Compound, Symmetry, System, lab value, Method, Result
copper cadmium plutonium oxide CuCdPu2O8, Cmmm, -, -, r2SCAN+U, E_above_hull 150 meV/atom; density ρ 8.45 g/cm^3
V-Ru-Ga compound V4Ru5Ga, P4/mmm, -, -, r2SCAN, mean Bader effective charge Q_B of V 1.14 e; mean Bader effective charge Q_B of Ru -1.00 e; mean Bader effective charge Q_B of Ga 0.43 e
Ba2InUO6, I4/m, -, -, r2SCAN+U, modulus of the U atomic spin moment with SO coupling 0.83 μ_B
La-Ag-In compound La4AgIn3, P4/mmm, -, -, r2SCAN, ΔE_f -0.5 eV per atom
scandium copper germanide ScCu3Ge2, C2/m, -, -, r2SCAN, average Bader volume of Sc 11.1 Å^3; average Bader volume of Cu 13.4 Å^3; average Bader volume of Ge 18.4 Å^3
Nb-Ru-Ga compound NbRu6Ga5, Cmmm, -, -, r2SCAN, volume 14 Å³/atom
Pm(BH4)3, Fm-3c, -, -, r2SCAN, electron effective mass 0.74 m0
C9H16N2O3, P-1, -, -, r2SCAN+rVV10 shifted to the HSE06 gap, index of refraction at 589 nm along a principal axis tilted 31° from a 1.53; refractive index n at 52° from [010] (λ = 589 nm) 1.64; principal refractive index at 589 nm (axis inclined 22° to c) 1.70
calcium palladium germanide Ca2Pd3Ge, R-3m, -, -, r2SCAN, lightness (L*) 83; CIELAB a* -2; colour coordinate b* 10; colour coordinate C* (CIELAB) 10
C12H8O4Pb, C2/c, -, -, r2SCAN+rVV10, volume 10 Å³/atom
titanium chromium boride TiCrB4, P6/mmm, -, -, r2SCAN, unsigned quadrupole coupling constant (QCC) of Cr 11.5 MHz; highest-frequency Cr NQR line 5.77 MHz; V_zz at the B nucleus 0.37 ×10²¹ V/m²; asymmetry parameter of the electric field gradient at B 0.00; unsigned quadrupole coupling constant (QCC) of B 0.360 MHz; highest-frequency B NQR line 0.180 MHz
La-Ir-Sn compound La3IrSn, Pnma, 119Sn Mössbauer spectrum, -, r2SCAN, isomer shift at Sn nuclei (CaSnO3 or SnO2 standard) 1.89 mm/s; QS(Sn) -0.32 mm/s; V_zz at the Sn nucleus 3.59 ×10²¹ V/m²; asymmetry parameter of the electric field gradient at Sn 0.65
iron tantalum molybdenum oxide FeTaMoO6, P42nm, -, -, r2SCAN+U, electron density-of-states effective mass 6.1 m0; conduction band effective density of states N_c at 300 K 3.8e+20 cm⁻³; separation between the lowest conduction band and the next one of the same spin 0.00 eV; hole eff. mass 9.8 m0; hole DOS effective mass 21 m0; 300 K effective density of valence-band states N_V 2.3e+21 cm⁻³
Co3O2F4, P-1, -, -, r2SCAN+U, electron effective mass 43.00 m0
ytterbium silver silicide YbAg2Si2, I4/mmm, -, -, r2SCAN, interband contribution to ε_2 at 3 eV 9.9; interband contribution to ε_2 at 5 eV 8.2
Bi2CdGeO6, Pbcn, -, -, r2SCAN, bismuth 6s occupation number per atom 1.7; normalized first moment of the occupied Bi 6s projected density of states about the VBM -8.20 eV; bismuth 6p occupation number per atom 1.4; normalized first moment of the occupied Bi 6p projected density of states about the VBM -3.45 eV; cadmium 4d occupation number per atom 9.9; normalized first moment of the occupied Cd 4d projected density of states about the VBM -6.47 eV
NaAg2ICl6, P1, -, -, r2SCAN+rVV10, silver 4d occupation number per atom 9.9; normalized first moment of the occupied Ag 4d projected density of states about the VBM -2.14 eV; iodine 5p occupation number per atom 4.0; chlorine 3p occupation number per atom 5.5; normalized first moment of the occupied Cl 3p projected density of states about the VBM -2.83 eV
Nb5Cr4Ru, P4/mmm, -, -, r2SCAN, interband contribution to ε_2 at 0.5 eV 56; interband contribution to ε_2 at 0.75 eV 31; interband contribution to ε_2 at 1 eV 30; interband contribution to ε_2 at 1.25 eV 28; interband contribution to ε_2 at 1.5 eV 30; interband contribution to ε_2 at 2 eV 34
C7H6FNO, P21/c, -, -, r2SCAN+rVV10, V_zz at the O nucleus -13.1 ×10²¹ V/m²; asymmetry parameter of the electric field gradient at O 0.61; unsigned quadrupole coupling constant (QCC) of O 8.13 MHz; highest-frequency O NQR line 2.29 MHz; V_zz at the N nucleus -5.79 ×10²¹ V/m²; asymmetry parameter of the electric field gradient at N 0.37
C11H16Cl2N2OPdS, P-1, -, -, r2SCAN with spin–orbit coupling, SOC-induced valence-band spin splitting 0.00 meV; k-linear spin-splitting coefficient of the valence band 0.00 eV Å; conduction-band spin splitting 0.00 meV; spin-splitting strength α in the conduction band 0.00 eV Å
KFeRhCl6, P312, -, -, r2SCAN+U+rVV10, E_above_hull 32 meV/atom; density ρ 2.94 g/cm^3
Ga2GeTe, I-42d, -, -, r2SCAN+rVV10 shifted to the HSE06 gap, refractive index n (λ → ∞) 3.53; high-frequency dielectric constant 12.5; n at 589 nm 4.62; static electronic birefringence 0.023; birefringence (λ = 589 nm) 0.096; energy at which direct absorption first reaches 1 per micrometre 1.23 eV
MnAl (manganese aluminum), I41/amd, -, "MnAl (τ, P4/mmm): ordered moment 1.94 μB (for Mn)", r2SCAN, magnetic moment on the manganese atom 3.17 μ_B; magnetic moment on the aluminum atom -0.14 μ_B
Sr-Pt-Zn compound SrPt2Zn9, I41/amd, -, -, r2SCAN, interband contribution to ε_2 at 0.5 eV 127; interband contribution to ε_2 at 0.75 eV 79; interband contribution to ε_2 at 1 eV 50; interband contribution to ε_2 at 1.25 eV 27; interband contribution to ε_2 at 1.5 eV 25; interband contribution to ε_2 at 2 eV 19